Calculated properties

At the SevenNet-l3i5 (machine-learned potential) level, a Ti dopant on a Bi site (TiBi) in GeBi2Te4 (No. 166) (1 in every 8 substituted) (remark: doubtful: it includes the strain energy of another functional's geometry) shows a substitutional energy of -0.81 eV.
At the r²SCAN level, W substituting for Al (site 3 of 3) in MoAl5 (P6322) (1 in 30) shows a substitutional energy of 1.32 eV.
According to GGA-PBEsol, an In dopant on a Cd site (InCd) (site 3 of 3) in Zn4HgCd3S8 (No. 6) (1 in every 6 substituted) has a substitutional energy of 0.83 eV.
According to SevenNet-l3i5 (machine-learned potential), In substituting for Si in CsCl-type RuSi (Pm-3m) (1 in 16) has a substitutional energy of 2.24 eV.
According to HSE06, Zr substituting for La (next to 3 Rh) in La8Rh3Co (R-3m) (1 in 16) has a substitutional energy of 0.96 eV.
According to MACE-MPA-0 (machine-learned potential), a Na dopant on a Hf site (NaHf) in HfTe3 (No. 11) (1 in every 8 substituted) (remark: doubtful: it includes the strain energy of another functional's geometry) has a substitutional energy of 2.11 eV.
According to PET-OMat-S (machine-learned potential), a Nb dopant on a Zn site (NbZn) in stannite ZnCu2SiTe4 (1 in every 4 substituted) has a substitutional energy of 2.02 eV.
According to MACE-MPA-0 (machine-learned potential), a Hf dopant on a Ni site (HfNi) in B2 MnNi (No. 221) (1 in every 16 substituted) has a substitutional energy of 0.51 eV.
According to r²SCAN+D3(BJ)-ATM, an As dopant on a P site (AsP) in SnPt2LaP (No. 67) (1 in every 6 substituted) (remark: doubtful: it includes the strain energy of another functional's geometry) has a substitutional energy of 0.27 eV.
According to r²SCAN, a Zr dopant on a Sc site (ZrSc) in CuIrSc2 (No. 225) (1 in every 16 substituted) has a substitutional energy of 0.29 eV.
According to r²SCAN+SOC, an Ag dopant on a Pb site (AgPb) (site 1 of 2) in NbZrPb2O6 (No. 160) (1 in every 8 substituted) (remark: doubtful: it includes the strain energy of another functional's geometry) has a substitutional energy of -0.21 eV.
At the r²SCAN level, a Sb dopant on an Ir site (SbIr) in IrBa4O6 (No. 167) (1 in every 4 substituted) (remark: doubtful) shows a substitutional energy of -2.70 eV.
At the r²SCAN level, a F dopant on an O site (FO) in haydeeite (MgH6Cu3O6Cl2) (1 in every 18 substituted) shows a substitutional energy of -0.02 eV.
According to r²SCAN+rVV10, Cl substituting for B (9-fold site) in Nb3B4 (C2/m) (1 in 20) has a substitutional energy of 5.23 eV.
According to r²SCAN+rVV10, a Ga dopant on an Au site (GaAu) (site 3 of 3) in ZnAu5Pd2 (No. 55) (1 in every 20 substituted) (remark: doubtful: it includes the strain energy of another functional's geometry) has a substitutional energy of -0.86 eV.
At the MACE-MPA-0 (machine-learned potential) level, a Ga dopant on a Zn site (GaZn) in ZnCdMg2O4 (No. 115) (1 in every 8 substituted) shows a substitutional energy of -0.79 eV.